Calculated properties

We ran DFT (LDA) on Föppl-structure lithium peroxide (+2% biaxial strain in the (11-20) plane, other dimensions held) and found that its mean high-frequency relative permittivity is 3.153 and its directionally averaged long-wavelength refractive index is 1.776. When K$_2$TlInCl$_8$ (I$\bar{4}$) is calculated with r2SCAN+D3(BJ)-ATM, the mean high-frequency relative permittivity is 2.749, the directionally averaged long-wavelength refractive index is 1.658 and the optical anisotropy Δn (n$_e$ − n$_o$) is -0.011. When ordered K$_{0.5}$Rb$_{0.5}$AgO$_2$ (Amm2) is calculated with DFT-PBEsol, the mean high-frequency relative permittivity is 3.944 and the directionally averaged long-wavelength refractive index is 1.986. We ran DFT (LDA) on KAgO$_2$ (Cmcm) and found that its mean high-frequency relative permittivity is 4.119 and its directionally averaged long-wavelength refractive index is 2.030. We ran DFT-r2SCAN on Ta3NbCo4Ge4 (P-43m) and found that its mean high-frequency relative permittivity is 18.74, its directionally averaged long-wavelength refractive index is 4.329 and its optical anisotropy Δn (n$_e$ − n$_o$) is 0.000. We ran DFT-r2SCAN on Cs$_2$CaThSe$_4$ (P2/m) and found that its mean high-frequency relative permittivity is 4.623 and its directionally averaged long-wavelength refractive index is 2.150. When RbCdBiI$_6$ (P312) (at 1.5 GPa) is calculated with DFT-r2SCAN, the mean high-frequency relative permittivity is 4.498, the directionally averaged long-wavelength refractive index is 2.121 and the optical anisotropy Δn (n$_e$ − n$_o$) is -0.177. When ordered Mg$_{0.75}$Cd$_{0.25}$Te (P$\bar{4}$3m) is calculated with DFT (LDA), the mean high-frequency relative permittivity is 6.278, the directionally averaged long-wavelength refractive index is 2.506 and the optical anisotropy Δn (n$_e$ − n$_o$) is 0.000. When In2Al3Sb5 (Imm2) is calculated with DFT-PBEsol (remark: doubtful), the mean high-frequency relative permittivity is 13.92, the κ$_l$,avg (300 K) is 11.96 W m⁻¹ K⁻¹, the mean phonon thermal conductivity κ$_{ph}$ at 300 K, excluding phonon-isotope scattering is 12.02 W m⁻¹ K⁻¹ and the directionally averaged long-wavelength refractive index is 3.731. When RaAlInBr6 (R3) is calculated with SOGGA, the mean high-frequency relative permittivity is 3.260, the directionally averaged long-wavelength refractive index is 1.805 and the optical anisotropy Δn (n$_e$ − n$_o$) is 0.003. When MgIn$_2$Se$_2$S$_2$ (P1) is calculated with DFT-PBEsol, the mean high-frequency relative permittivity is 6.282 and the directionally averaged long-wavelength refractive index is 2.506. When CsRbPb2Br6 (Pmn21) is calculated with DFT-PBEsol, the mean high-frequency relative permittivity is 4.118 and the directionally averaged long-wavelength refractive index is 2.029. We ran DFT-r2SCAN on strontium aluminate (P2$_1$/m) and found that its mean high-frequency relative permittivity is 3.115 and its directionally averaged long-wavelength refractive index is 1.765. Experimentally, SrAl2O4 (P21) has a refractive index of 1.663 (at 589 nm, greatest principal value). When BaSr$_2$In$_4$O$_9$ (R32) is calculated with DFT-r2SCAN, the mean high-frequency relative permittivity is 4.120, the directionally averaged long-wavelength refractive index is 2.030 and the optical anisotropy Δn (n$_e$ − n$_o$) is 0.037. We ran r2SCAN+D3(BJ)-ATM on CdHgO2 (P63/mmc) (remark: doubtful) and found that its mean high-frequency relative permittivity is 5.090 and its directionally averaged long-wavelength refractive index is 2.256. We ran DFT-r2SCAN on RbPbTlBr6 (P312) (-0.75% biaxial strain in the (11-20) plane) and found that its mean high-frequency relative permittivity is 3.438 and its directionally averaged long-wavelength refractive index is 1.854.